At the r2SCAN on HSE06 geometries level, the Mg-N pair (MgAl–NO) in corundum (Al<sub>2</sub>O<sub>3</sub>) (charge 0, spin 1, about C1 symmetry, nucleus: O with 3 Al at 1.83 to 1.94 Å and 1 Mg at 2.07 Å, 2.7 Å from the atom with the most spin) (remark: the sign means little, as η is near 1) shows an oxygen-17 quadrupole coupling constant (QCC) of 2.27 MHz. At the HISS level, Cl on O's site in amorphous In2O3 (mean over sites) (remark: a learned potential made the glass; not checked against measurements; the sites that gave a value needn't be typical; some of the neutral vacancies are shallow in r2SCAN, and may ionise in a larger cell) shows a Fermi level, counted upwards from the conduction band minimum, at which the ion takes two electrons and parts into a neutral O vacancy and a distant ion (charge +1) of 0.38 eV. According to DFT-PBEsol, anatase TiO2 with 1 Ga for Ti and 1 V for Ti in 16 formula units (lowest arrangement found, stress-free, space group P1) (remark: not checked against measurements) has a theoretical band gap E<sub>g</sub> of 2.01 eV. At the DFT-r2SCAN level, an H on metal at an O vacancy holding one H (charge +1) in amorphous In-Ga-Zn-O (In:Ga:Zn = 3:1:1) (remark: such values missed their lab check, which had only other elements; a learned potential made the glass; some sites include a lasting rearrangement of the glass) shows an average absolute quadrupolar coupling constant C_Q of H-2, 4 sites bonded to 1 In and 1 Zn of 0.046 MHz. According to DFT-r2SCAN, O-vacancy defect near the interface of an amorphous ZrO<sub>2</sub> film on amorphous SiO<sub>2</sub> (at a depth of 0.3 Å in amorphous SiO<sub>2</sub> from interface 2, with 1 Si and 2 Zr nearest neighbors, E<sub>F</sub> = E<sub>VBM</sub> of a-ZrO<sub>2</sub>, relative to molecular O<sub>2</sub>) (remark: one site in one model; not checked against measurements) has a formation energy for a defect charge of +1 of 3.49 eV and a formation energy for a defect charge of 0 of 5.90 eV. At the PBEsol + Landauer transport level, Ru at the Σ13 (431)[-111] symmetric tilt grain boundary in fcc Cu (substituting for Cu, 1.02 solute atoms per nm²) (remark: the same calculation in r2SCAN missed its lab check on pure metals' clean boundaries; what a magnetic solute adds depends strongly on the functional; the functionals differ on the solute's moment; may not be converged; its magnetic state is unsure) shows a solute-induced increase in specific grain boundary resistance of 0.162 fΩ m², a Sharvin-corrected specific resistance of 0.303 fΩ m², an electron reflection coefficient R (mean) of 26.0 % and a Landauer–Büttiker conductance per unit area of 0.8572 ×10¹⁵ S/m². At the r2SCAN-D4/SMD//B3LYP-D4 level, F⁻-promoted Si–O bond hydrolysis of the SiO<sub>2</sub> cluster model Si(OSiH<sub>3</sub>)<sub>3</sub>-OH in water (plus 3 explicit H2O, etchant conc. 1 M, proceeding associatively) (remark: this method missed its lab check) shows a Gibbs free energy of association of the separated reactants into the reactant complex at 25 °C of 10.0 kJ mol⁻¹, a ΔG‡(TS1) relative to separated reactants (Si–O formation + 2 H transfers, 25 °C) of 58.2 kJ mol⁻¹, a ΔG of the first intermediate (adduct) vs. separated reactants at 25 °C of 48.7 kJ mol⁻¹, a Gibbs free energy of TS2 (2 H transfers) relative to the separated reactants at 25 °C of 53.9 kJ mol⁻¹, a Gibbs free energy of the second intermediate (adduct) relative to the separated reactants at 25 °C of 47.8 kJ mol⁻¹ and a ΔG(separated reactants → Si-O cleavage TS3) at 25 °C of 50.5 kJ mol⁻¹. At the optB88-vdW//rev-vdW-DF2 level, *HCHO → *CH<sub>2</sub> + *O on CO*-precovered Mo(110), 12.5 CO* nm⁻² (surface cell area 1.12 nm²) (remark: the same calculation in rev-vdW-DF2 missed its lab check on clean surfaces' barriers) shows an activation energy from the adsorbed reactant of 0.96 eV, a reverse reaction barrier with respect to separately adsorbed products of 2.08 eV and a coverage-induced shift of the transition-state energy from its clean-surface value, both relative to the gas phase of 2.09 eV. According to DFT-PBEsol, anion-substituted t-phase HfO<sub>2</sub> (P42/nmc) with 1.56% N and 1.56% H on anion sites (relaxed lattice, Hf<sub>32</sub>O<sub>62</sub>NH simulation cell) (remark: not checked against measurements) has a min(a<sub>pc</sub>, b<sub>pc</sub>, c<sub>pc</sub>) of 5.046 Å, a median of the three pseudocubic lattice parameters of 5.046 Å and a longest pseudocubic lattice parameter of 5.158 Å. According to DFT-r2SCAN, an O atom (bonded to 2 In and 2 Zn at 1.92 to 2.21 Å) in a-InGaZnO<sub>4</sub> model prepared by cooling at 3 K/ps (quenched structure 6, no defects) (remark: such values missed their lab check; a learned potential made the glass) has an electric quadrupole coupling constant C_Q of the O-17 nucleus of 2.35 MHz and a η<sub>Q</sub> of 0.16. According to r2SCAN with half a core hole, an O atom (of a hydroxyl; neighbours Zn at 2.10 Å (which has 4 O), In at 2.24 Å (6 O), In at 2.30 Å (6 O); H at 0.984 Å; 0.98 Å from the defect) at interstitial H (charge +1; as a hydroxyl; nearest metals Zn at 2.4 Å, Zn at 2.4 Å, In at 2.5 Å, In at 2.6 Å and In at 2.7 Å) in amorphous In-Ga-Zn-O (In:Ga:Zn = 2:1:3) (1 eV smearing, energy calibration from the experimental ZnO peak position) (remark: not checked against measurements; a learned potential made the glass) has an oxygen K-edge photoabsorption cross section at peak 1 of 2 of 0.89 Mb and an O K-edge XAS intensity at the top of peak 2 of 2 (as a cross section) of 1.24 Mb. At the DFT-r2SCAN level, the C-vacancy pair (CN–VN) in wurtzite AlN (P6<sub>3</sub>mc) (charge +1, Cs symmetry, atom: the defect's C, with 4 Al as neighbours) shows a largest eigenvalue of the on-site force-constant matrix (all other atoms held fixed) of 30.0 eV/Å², an on-site force constant along the intermediate principal axis (all other atoms fixed) of 26.2 eV/Å² and a minimum principal value of the onsite force-constant tensor Φ<sub>ii</sub> (all other atoms clamped) of 15.7 eV/Å². At the LC-ωPBE-D3(BJ)/SMD//B3LYP-D4 level, the aqueous oxidation of the Si-Si bond of SiH(OH)-SiH2 in the ring SiH(OH)(SiH2)5 (a cluster model of amorphous silicon) by H2O2 (3 extra explicit H2O, [etchant] = 1 M, multistep oxidation pathway) (remark: this method missed its lab check; the change with temperature is unreliable) shows a log₁₀(k<sub>TST</sub>/s⁻¹) per bond (80 °C, [etchant] = 1 M) of -4.5. At the DD-r2SCAN level, Mn on Hf's site in HfSiO4 (I41/amd) (net spin 4 μB at charge -1 and 5 μB at charge -2) shows a charge-state transition level (1−/2−) referenced to the VBM of 3.41 eV and a charge-state transition level (1−/2−) under the CBM of 5.18 eV. According to DFT-HSE06, the Na-vacancy pair (NaZn–VZn) in cubic ZnS (lowest-energy configuration for each charge state) (remark: the pair may not be bound; not checked against measurements) has a lowest eigenvalue of the elastic dipole tensor in charge state -3, with the Fermi level at the VBM (positive for lattice expansion) of 2.0 eV, a middle eigenvalue of the elastic dipole tensor, charge state -3, E<sub>F</sub> at the valence band maximum (positive for lattice expansion) of 3.3 eV and a P<sub>max</sub>(q = -3, E<sub>F</sub> = E<sub>VBM</sub>), largest eigenvalue of the elastic dipole tensor (positive = expansion) of 4.1 eV. At the DFT-r2SCAN level, a Ga atom (bonded to 4 O; 2.63 Å from the defect) at interstitial H (charge +1; as a hydroxyl; nearest metals Ga at 2.6 Å, In at 2.7 Å, In at 2.7 Å, Zn at 3.2 Å and Ga at 3.2 Å) in amorphous In-Ga-Zn-O (In:Ga:Zn = 2:3:1) (remark: not checked against measurements; a learned potential made the glass; includes a lasting rearrangement of the glass; without the cell's charged background, about 0.2 eV higher per unit of positive charge; with the core hole its sign may differ) shows a Ga 1s binding energy shift without final-state effects, relative to the Ga average in the defect-free film of -0.11 eV and an initial-state gallium 1s core-electron binding energy minus that of the same atom without the defect of 0.11 eV. According to HSE06 on r2SCAN geometries, an O atom (bonded to 3 Ga at 1.84 to 1.94 Å) (the 2nd highest in coupling of 3 such) in amorphous form of Ga<sub>2</sub>O<sub>3</sub> (quenched structure 7, no defects) (remark: such values missed their lab check; a learned potential made the glass) has an electric quadrupole coupling constant C_Q of the O-17 nucleus of 6.41 MHz. At the LDA on r2SCAN+rVV10 geometries level, a freestanding (110)-oriented monoclinic Hf<sub>0.5</sub>Zr<sub>0.5</sub>O<sub>2</sub> (P21/c) thin film with a thickness of 8 cation layers (Hf and Zr occupying alternate planes, O adatoms in a peroxide configuration, 1 per side per 38 Å² surface cell) (remark: not checked against measurements) shows a surface energy σ (mean of both faces, relative to the crystal and free O2 at 0 K) of 1.55 J/m^2, an energy above the monoclinic bulk (space group P21/c), with O<sub>2</sub> referenced to the free molecule at 0 K of 462.8 meV per cation, a ΔE<sub>bulk</sub> of the parent phase relative to the m-phase (P21/c) of 0.3 meV per cation, an oxygen adsorption energy E<sub>ads</sub> per adatom in the peroxo configuration, with respect to the clean film and O<sub>2</sub> (exothermic if negative) of -0.208 eV and a magnitude of the vacuum-level step across the film of 0.07 eV. According to DFT-r2SCAN, a Ga atom (bonded to 4 O at 1.83 to 1.87 Å) (the lower in coupling of 2 such) in a-InGaO (In:Ga = 1:2) (quenched structure 7, no defects) (remark: such values missed their lab check; a learned potential made the glass) has a quadrupole interaction constant C_Q of the ⁷¹Ga nucleus of 10.4 MHz and a η<sub>Q</sub> of 0.84. At the HSE06 on r2SCAN+rVV10 geometries level, a one-monolayer-thick NbOI<sub>2</sub> nanosheet adopting the NbOI<sub>2</sub> structure type (ε<sub>xx</sub> = ε<sub>yy</sub> = +4%, non-polar configuration with a and b of the polar phase) (remark: not checked against measurements) shows an energy referenced to the polar configuration of 479.86 meV per 8-atom cell. At the PBEsol on HSE06 geometries level, Rh replacing Zn (RhZn) in wurtzite ZnO (charge 0, spin 3/2, about C3v symmetry, nucleus: O with 4 Zn at 1.96 to 1.98 Å, 5.01 Å from the atom with the most spin, mean of 6 alike) shows an isotropic ¹⁷O HFCC of -1.90 MHz, an anisotropic ¹⁷O hyperfine coupling constant b (A∥ = a + 2b) of -0.28 MHz and a Voronoi atomic spin population ρ of 0.005 electrons. According to HSE06 ΔSCF, an added Al atom (bonded to 3 Si at 2.40 to 2.48 Å; 0.8 Å into the Si from the interface) at a Si dangling bond (backed by three Si, a model of the Pb1 centre) with Al in place of the Si (charge 0; 0.8 Å into the Si from the interface) in a stack of Si(001) with an overlayer of SiO<sub>2</sub> (remark: atoms' shifts narrowly missed their lab check; one small model of the interface) has an Al 2p peak position in binding energy (zero at the Si VBM, one-point experimental calibration) of 72.98 eV. According to rev-vdW-DF2, the reaction Ru(dmbd)(CO)3(g) + AlH(CH3)2(g) → RuAl(s) + 25/14 CHCCCH(g) + 3 CO(g) + 5 H2(g) + 6/7 CH4(g) (dmbd: 2,3-dimethylbutadiene) (remark: this method missed its lab check, putting depositions too far uphill) has an electronic energy of reaction of 9.81 eV, a ΔG at 200 °C with each gas at 1 bar of 3.19 eV, a ΔG at 300 °C with each gas at 1 bar of 2.05 eV and a ΔG at 400 °C with each gas at 1 bar of 0.91 eV. According to DFT-HSE06, interstitial F in Ta3N5 (Cmcm) (remark: a lower state may be missing; the guest may have taken a host atom's site; this method missed its lab check) has a most positive stable charge state of 5 e. According to LAK on r2SCAN geometries, 4H-SiC:Be (P63mc, [Be] = 1.3×10²¹ cm⁻³, 2.78% of C sites) (neutral dopant in a periodic supercell, quasi-cubic site with 4 Si neighbors, undoped r2SCAN lattice parameters, 3m site symmetry, without SOC) (remark: not checked against measurements; another form is close in energy, and other methods may prefer it; the valence band edge is ill-defined) has a theoretical mean energy of the lowest minority-spin Be p level in the gap (above the valence band edge) of 0.85 eV, a theoretical bottom of the lowest minority-spin Be p level in the gap (above the valence band edge) of 0.72 eV, a theoretical top of the lowest minority-spin Be p level in the gap (above the valence band edge) of 0.99 eV, a filling of the lowest minority-spin Be p level in the gap of 96 % and a share on Be of the lowest minority-spin Be p level in the gap of 28 %. According to DFT-r2SCAN, an additional H atom in a-TaC (one cell, deepest site, neighbors: Ta (2.04 Å), Ta (2.08 Å), Ta (2.22 Å), Ta (2.48 Å), ZPE excluded) (remark: not checked against measurements; the glass itself settled at a site, which makes this unsure; a learned potential made the glass) has a solution energy E<sub>sol</sub> at the lowest-energy site (per atom, referenced to H<sub>2</sub> gas) of -0.54 eV. According to transition-state theory on r2SCAN+rVV10, the reaction Se-Se + H2O → Se-OH + H-Se of one molecule with one Se-Se bond in amorphous As<sub>2</sub>Se<sub>3</sub> network (one 2.37 Å bond taken as representative, with the attacked Se bonded to 1 Se and 1 As and the leaving Se bonded to 1 Se and 1 As at an angle of 101° to the bond) (remark: not checked against measurements; a learned potential made the glass; may be several orders of magnitude too high; no tunnelling or back reaction) has a log10 of the reaction rate constant k in s⁻¹ at 25 °C, starting from the molecular precursor state beside the bond of -14.7 and a log₁₀ k<sub>eff</sub> (effective rate per bond in s⁻¹, equilibrium with 1 bar gas, 25 °C) of -17.9. At the rev-vdW-DF2 level, the band of the up-and-down vibration of H bonded to three Ru (mixed with the in-plane vibration of H bonded to three Ru; one mode per cell) at the reacting site after the step C5H5* → C5H4* + H* (earlier: Cp is adsorbed alone) on bare (0001)-oriented Ru (cell area 1.0 nm²) (remark: not checked against measurements; the product may have lower forms) shows an IR band intensity per simulation cell (electric field along the surface normal) of 0.0 km/mol. At the rev-vdW-DF2 level, CH<sub>2</sub>C(C)NCCHN* dissociation to CHC(C)NCCHN* + H* on the CoSi<sub>2</sub>(110) surface exposing both Co and Si (remark: this method missed its lab check) shows an activation energy from the adsorbed reactant of 0.56 eV. At the ωB97M-V/SMD//B3LYP-D4 with 12 explicit outer waters level, the formation of [Ge(C<sub>2</sub>O<sub>4</sub>)<sub>2</sub>(OH)<sub>2</sub>]²⁻ and 2 H<sub>2</sub>O from [Ge(C<sub>2</sub>O<sub>4</sub>)(OH)<sub>4</sub>]²⁻ and C<sub>2</sub>H<sub>2</sub>O<sub>4</sub> in aqueous solution (ligand, in any protonation state: oxalate) (remark: not checked against measurements, and ωB97M-V/SMD's mean absolute error on binding constants is 2.5 log units) shows a decadic logarithm of K<sub>eq</sub> at 25 °C of 11.5 and a standard reaction Gibbs energy at 25 °C of -65.6 kJ mol⁻¹. At the ωB97X-D3(BJ) level, the gas-phase abstraction Rh(EtCp)(chd) + Br → Rh(cyclo[CH2CHCHCHCHCH])(EtCp) + HBr (chd: 1,3-cyclohexadiene) shows a doublet TS entropy relative to isolated reactants (T = 298 K, p = 1 bar) of -123.2 J/(mol K) and a ZPE(TS) − ΣZPE(isolated reactants) for the doublet path of -19.6 kJ mol⁻¹. According to DD-r2SCAN, the O–vacancy pair (OC–VC) in C (Fd-3m) (lowest-energy configuration for each charge state) has a lowest eigenvalue of the elastic dipole tensor in charge state +1, with the Fermi level at the VBM (positive for lattice expansion) of -4.9 eV, a middle eigenvalue of the elastic dipole tensor, charge state +1, E<sub>F</sub> at the valence band maximum (positive for lattice expansion) of 3.9 eV and a P<sub>max</sub>(q = +1, E<sub>F</sub> = E<sub>VBM</sub>), largest eigenvalue of the elastic dipole tensor (positive = expansion) of 9.5 eV.